DFT-PBEsol gives K2Li4LuScSb4 [C2/m] a mean atomic volume of 25.6 Å³/atom.